Computed values

[r2SCAN on HSE06 geometries] diamond (carbon), complex of the carbon self-interstitial and substitutional boron, charge 0, spin 1/2, about Cs symmetry, nucleus: C with 3 C at 1.53 to 1.55 Å and 1 B at 1.57 Å, 2.29 Å from the atom with the most spin, mean of 2 alike (remark: in a test radical the isotropic part was over 25% off the all-electron value): isotropic ¹³C hyperfine coupling a = 36.0 MHz, axial ¹³C hyperfine coupling b (A∥ = a + 2b) = 3.99 MHz
[PBEsol on HSE06 geometries] 4H-carborundum, mercury incorporated on the silicon sublattice, 4H polytype, charge 0, spin 1, on the hexagonal site of Si, about Cs symmetry, nucleus: C with 4 Si at 1.88 to 1.89 Å, 2.88 Å from the atom with the most spin, mean of 2 alike: isotropic ¹³C hyperfine coupling a = 5.65 MHz, axial ¹³C hyperfine coupling b (A∥ = a + 2b) = 2.59 MHz, net spin on the atom (in its Voronoi cell) = 0.048 electrons